Compound; Space group; Case; Theory; Remark; E_form [eV atom⁻¹]; experiment
SrAl2Si2; P-3m1; -; GGA-PBE; -; -0.30; -
ordered In0.8Ga0.2P; R3m; -; GGA-PBE; -; -0.26; -
In2NSb; P-4m2; -; PET-OMAD-S (machine-learned potential); -; 0.23; -
ordered Mg0.5Hg0.5I2; P-4m2; -; PBE+D3(BJ); -; -0.95; -
Cs3TlCl6; Fm-3m; -; GGA-PBEsol; -; -1.54; -
CuBiSCl2; Cmcm; -; MACE-MPA-0+D3(BJ) (machine-learned potential); -; -0.76; -
ordered ZnS0.625Se0.375; P3m1; -; MACE-MPA-0 (machine-learned potential); -; -0.77; -
β-sodium hydrogen sulfate; -; -; r2SCAN meta-GGA; -; -1.66; NaHSO4 (P-1): formation enthalpy = -1125.5 kJ/mol (298 K)
As2Si3O9; P63/m; -; MACE-MPA-0+D3(BJ) (machine-learned potential); -; -2.39; -
HfNbAlC; P-3m1; P-3m1 site ordering, fraction of unlike pairs = 17%; GGA-PBE; -; -0.66; -
Ga5AlP2As4; R3; -; PET-OMAD-S+D3(BJ) (machine-learned potential); -; -0.31; -
In4TeSe2S; R3m; -; PBE+D3(BJ); -; -0.43; -
ordered In0.25Ga0.75Sb; P3m1; -; MACE-MPA-0 (machine-learned potential); -; -0.14; -
BaSrHf2O6; P4/mmm; -; r2SCAN meta-GGA; -; -3.74; -
TaMoN2; P3m1; -; GGA-PBEsol; doubtful: it includes the strain energy of another functional's geometry; -0.55; -
Pb2FeSi2O7; P-421m; -; PBE+U; -; -2.43; -
Co4Pd; Immm; -; PET-OMat-S (machine-learned potential); -; 0.04; -
Ga3N2P; Imm2; -; PET-OMat-S (machine-learned potential); -; -0.33; -
GaB2P3; P3m1; -; PET-MAD-S 1.6 (machine-learned potential); -; -0.28; -
Nb2AsP; P-6m2; -; GGA-PBEsol; -; -0.92; -
Li2TaSbO6; R-3; -; GGA-PBE; -; -2.15; -
PtIrNi2Si2; P3m1; -; DFT-LDA; -; -0.53; -
NbSiC2; P3m1; P3m1 site ordering, fraction of unlike pairs = 38%; GGA-PBEsol; -; 0.09; -
Cu2CdSiO4; P4mm; -; rVV10; -; -0.82; -